Within CCSD(T)//ωB97X-D3(BJ), the gas-phase dissociative ionization e⁻ + MgMeCl → MgMe⁺ + Cl + 2 e⁻ (remark: not checked against measurements) is found to have a thermochemical onset at 0 K of 11.50 eV. Within PBE0-D3(BJ)//ωB97X-D3(BJ), the gas-phase dissociative ionization e⁻ + ZrCl(OMe) → ZrCl + OCH3⁺ (rearranged) + 2 e⁻ (remark: not checked against measurements; a ground state's spin is unsure) is found to have a thermochemical onset at 0 K of 12.38 eV. the gas-phase dissociative electron attachment e⁻ + MoClBr4 → MoClBr3 + Br⁻ was studied in r²SCAN-D4//ωB97X-D3(BJ) (remark: not checked against measurements), where its thermochemical onset at 0 K equals -1.90 eV. Within PBE0-D3(BJ)//ωB97X-D3(BJ), the gas-phase DEA pathway of Mo(CO)<sub>2</sub> with Mo(CO)⁻ as the ionic fragment and CO as the neutral fragment (remark: not checked against measurements; a ground state's spin is unsure) is found to have a thermochemical onset at 0 K of 1.13 eV. the gas-phase ion-pair formation e⁻ + Te(NH2)(NEtMe) → Te(NH2)⁻ + NEtMe⁺ (rearranged) + e⁻ was studied in r²SCAN-D4//ωB97X-D3(BJ) (remark: not checked against measurements), where its thermochemical onset at 0 K equals 5.46 eV. the gas-phase dissociative ionization e⁻ + Mo(iPrCp)H2 → MoH2⁺ (rearranged) + iPrCp + 2 e⁻ was studied in ωB97M-V//ωB97X-D3(BJ) (remark: not checked against measurements), where its thermochemical onset at 0 K equals 10.51 eV. Within PBE0-D3(BJ)//ωB97X-D3(BJ), the gas-phase ion-pair dissociation e⁻ + InHF<sub>2</sub> → InHF⁺ + F⁻ + e⁻ (remark: not checked against measurements) is found to have a thermochemical onset at 0 K of 9.10 eV. Within CCSD(T)//ωB97X-D3(BJ), the gas-phase electron-impact dissociative ionization MoF<sub>3</sub>Cl<sub>2</sub> + e⁻ → Cl⁺ + MoF<sub>3</sub>Cl + 2e⁻ (remark: not checked against measurements; some of this molecule's thresholds have a large triples correction) is found to have a thermochemical onset at 0 K of 15.34 eV. Within r²SCAN-D4//ωB97X-D3(BJ), the gas-phase dissociative electron attachment e⁻ + ZnH(OEt) → ZnH + OEt⁻ (remark: not checked against measurements) is found to have a thermochemical onset at 0 K of 2.01 eV. the gas-phase electron–SiCl<sub>3</sub>(NH<sub>3</sub>) collision process yielding the SiCl<sub>2</sub>(NH<sub>3</sub>)⁺ fragment ion, a neutral Cl atom and 2 free electrons was studied in r²SCAN-D4//ωB97X-D3(BJ) (remark: not checked against measurements), where its thermochemical onset at 0 K equals 10.09 eV. Within ωB97M-V//ωB97X-D3(BJ), the gas-phase dissociative ionization e⁻ + Cu(acac)(C2H4) → Cu(C2H4) + acac⁺ (rearranged) + 2 e⁻ (acac: acetylacetonato) (remark: not checked against measurements) is found to have a thermochemical onset at 0 K of 12.97 eV. the gas-phase ion-pair formation e⁻ + GeH2I2 → GeH2I⁺ + I⁻ + e⁻ was studied in B2GP-PLYP-D3(BJ)//ωB97X-D3(BJ) (remark: not checked against measurements), where its thermochemical onset at 0 K equals 7.44 eV. Within B2GP-PLYP-D3(BJ)//ωB97X-D3(BJ), the gas-phase ion-pair dissociation e⁻ + IrOI2 → IrI2⁺ + O⁻ + e⁻ (remark: not checked against measurements; a ground state's spin is unsure) is found to have a thermochemical onset at 0 K of 12.19 eV. Within ωB97M-V//ωB97X-D3(BJ), dissociative electron attachment to gas-phase ZrH<sub>3</sub>Cl yielding H⁻ and ZrH<sub>2</sub>Cl (remark: not checked against measurements; a structure keeps a stray imaginary mode) is found to have a thermochemical onset at 0 K of 2.28 eV. Within r²SCAN-D4//ωB97X-D3(BJ), the reaction SiCl<sub>3</sub>(OAc)(g) + e⁻ → SiCl<sub>3</sub>⁺(g) + OAc(g) + 2e⁻ (remark: not checked against measurements) is found to have a thermochemical onset at 0 K of 12.45 eV. Within B2GP-PLYP-D3(BJ)//ωB97X-D3(BJ), the gas-phase ion-pair formation e⁻ + Ga(vinyl)3 → Ga(vinyl)2⁺ + C2H3⁻ + e⁻ (remark: not checked against measurements) is found to have a thermochemical onset at 0 K of 9.04 eV.